Calculated properties

r²SCAN+rVV10 gives LaGaBi2 (P4/mmm) a computed Eg (with SOC) of 0.00 eV. r²SCAN+U predicts that PtFeSr2O6 (C2/m) has a computed Eg (with SOC) of 0.00 eV.